{"compound": "Sc4ZrCo", "space_group": "P4/mmm", "method": "r2SCAN", "Co NQCC (absolute value) [MHz]": 9.73, "position of the highest-frequency peak in the cobalt NQR spectrum [MHz]": 2.08}
{"compound": "Na₂SrPuBr₈", "space_group": "No. 10", "method": "r²SCAN+U", "Sr NQCC (absolute value) [MHz]": 56.9, "position of the highest-frequency peak in the strontium NQR spectrum [MHz]": 9.23}
{"compound": "CsMg₃ZnP₃", "space_group": "No. 25", "method": "r2SCAN", "Zn NQCC (absolute value) [MHz]": 25.7, "position of the highest-frequency peak in the zinc NQR spectrum [MHz]": 7.65}
{"compound": "Ba₃YInS₆", "space_group": "No. 167", "method": "r²SCAN+rVV10", "S NQCC (absolute value) [MHz]": 7.61, "position of the highest-frequency peak in the sulfur NQR spectrum [MHz]": 3.84}
{"compound": "Sr2NiWO6", "space_group": "I4/m", "method": "r²SCAN+U", "Ni NQCC (absolute value) [MHz]": 2.34, "position of the highest-frequency peak in the nickel NQR spectrum [MHz]": 1.17, "principal EFG component Vzz at the W site [×10²¹ V/m²]": 2.41, "asymmetry parameter η of the W EFG tensor": 0.08}
{"compound": "RbGeF₅", "space_group": "No. 123", "method": "r2SCAN", "Ge NQCC (absolute value) [MHz]": 75.7, "position of the highest-frequency peak in the germanium NQR spectrum [MHz]": 12.6}
{"compound": "NaBi₃O₄Br₂", "space_group": "No. 38", "method": "r2SCAN", "O NQCC (absolute value) [MHz]": 4.24, "position of the highest-frequency peak in the oxygen NQR spectrum [MHz]": 1.26}
{"compound": "Ni(O₂)Cl", "space_group": "No. 2", "method": "r²SCAN+U+rVV10", "Cl NQCC (absolute value) [MHz]": 9.52, "position of the highest-frequency peak in the chlorine NQR spectrum [MHz]": 5.37}
{"compound": "YRhZn₂", "space_group": "No. 63", "method": "r2SCAN", "Zn NQCC (absolute value) [MHz]": 6.08, "position of the highest-frequency peak in the zinc NQR spectrum [MHz]": 1.70}
{"compound": "Ti₂ZnB₂", "space_group": "No. 65", "method": "r2SCAN", "Zn NQCC (absolute value) [MHz]": 1.08, "position of the highest-frequency peak in the zinc NQR spectrum [MHz]": 0.325, "principal EFG component Vzz at the B site [×10²¹ V/m²]": 0.46, "asymmetry parameter η of the B EFG tensor": 0.47, "B NQCC (absolute value) [MHz]": 0.447, "position of the highest-frequency peak in the boron NQR spectrum [MHz]": 0.231}
{"compound": "LaCuAu₃", "space_group": "No. 63", "method": "r2SCAN", "Cu NQCC (absolute value) [MHz]": 7.53, "position of the highest-frequency peak in the copper NQR spectrum [MHz]": 3.77}
{"compound": "CsHg₂AlSe₄", "space_group": "No. 23", "method": "r²SCAN+rVV10", "Al NQCC (absolute value) [MHz]": 0.849, "position of the highest-frequency peak in the aluminum NQR spectrum [MHz]": 0.233, "principal EFG component Vzz at the Se site [×10²¹ V/m²]": 31.1, "asymmetry parameter η of the Se EFG tensor": 0.84}
{"compound": "Mg₄Pt₂GaAl", "space_group": "No. 187", "method": "r2SCAN", "Al NQCC (absolute value) [MHz]": 19.0, "position of the highest-frequency peak in the aluminum NQR spectrum [MHz]": 5.70}
{"compound": "NaCu(SO4)2", "space_group": "C2/m", "method": "r2SCAN", "Cu NQCC (absolute value) [MHz]": 6.76, "position of the highest-frequency peak in the copper NQR spectrum [MHz]": 3.44, "principal EFG component Vzz at the S site [×10²¹ V/m²]": -2.50, "asymmetry parameter η of the S EFG tensor": 0.07, "S NQCC (absolute value) [MHz]": 4.20, "position of the highest-frequency peak in the sulfur NQR spectrum [MHz]": 2.10}
{"compound": "CrMn₂Zn", "space_group": "No. 123", "method": "r2SCAN", "Mn NQCC (absolute value) [MHz]": 6.39, "position of the highest-frequency peak in the manganese NQR spectrum [MHz]": 1.92, "principal EFG component Vzz at the Zn site [×10²¹ V/m²]": -0.20, "asymmetry parameter η of the Zn EFG tensor": 0.00, "Zn NQCC (absolute value) [MHz]": 0.583, "position of the highest-frequency peak in the zinc NQR spectrum [MHz]": 0.175}
{"compound": "RbH₂ICl₈", "space_group": "No. 2", "method": "r²SCAN+rVV10", "H NQCC (absolute value) [MHz]": 0.154, "position of the highest-frequency peak in the hydrogen NQR spectrum [MHz]": 0.116, "principal EFG component Vzz at the I site [×10²¹ V/m²]": -3.48, "asymmetry parameter η of the I EFG tensor": 0.62, "I NQCC (absolute value) [MHz]": 57.9, "position of the highest-frequency peak in the iodine NQR spectrum [MHz]": 16.3}